Computed values

α-cristobalite SiO2(101) with 4.9 single silanols per nm², band of the Si-O stretch of O bonded to Hf and Si (mixed with the bend of OH bonded to Hf and Si; one mode per cell) at the reacting site after the step O-HfCl3* + N2H4 → O-HfCl2(NHNH2)* + HCl (earlier: HfCl4 binds at O-H and loses Cl as HCl), 1.6 nm² cell by r²SCAN+rVV10 (remark: not checked against measurements; the product may have lower forms) → IR intensity per cell from the dynamic dipole normal to the surface 84 km/mol
pristine Si(001)(2×1), band of the Si-H stretch of SiH bonded to three Si (one mode per cell) at the reacting site after the step SiH3Cl(g) → SiH2Cl* + H* (at the two atoms of one dimer (bare Si and bare Si)), 2.4 nm² surface cell by rev-vdW-DF2 (remark: not checked against measurements; the product may have lower forms) → IR intensity per cell from the dynamic dipole normal to the surface 9.4 km/mol
(0001) surface of β-Si3N4 bearing 6.0 NH2 and 6.0 NH per square nanometer, band of the bend of NH bonded to two Si (the higher in wavenumber of 2 such; one mode per cell) at the reacting site before the step N-H* + SiMe3Cl → N-SiMe2Cl* + CH4, 1.5 nm² surface cell by PBEsol (remark: not checked against measurements) → IR intensity per cell from the dynamic dipole normal to the surface 8.2 km/mol